DFT results

When Os3Rb2O5Cl7 (C2/c) is calculated with hybrid DFT (HSE06), the computed band gap is 0.00 eV.
We ran r²SCAN+rVV10 shifted to the HSE06 gap on KNaPo (Pnma) and found that its refractive index for 589 nm light polarised parallel to the a-axis is 2.53, its RI at 589 nm (along b) is 2.55 and its refractive index n_c at 589 nm is 2.60.
When In3Pt4Y2Si (P-4m2) is calculated with DFT (r2SCAN), the Im ε_inter at ħω = 3 eV is 11 and the Im ε_inter at ħω = 5 eV is 7.2.
We ran r²SCAN+U+rVV10 on MnCd2CsI8 (P-1) and found that its Cs 5p orbital occupancy per atom is 6.0, its mean energy of the filled cesium 5p states measured from the valence band edge is -7.45 eV, its Cd 4d orbital occupancy per atom is 10, its mean energy of the filled cadmium 4d states measured from the valence band edge is -7.97 eV, its Mn 3d orbital occupancy per atom is 5.3 and its mean energy of the filled manganese 3d states measured from the valence band edge is -4.15 eV.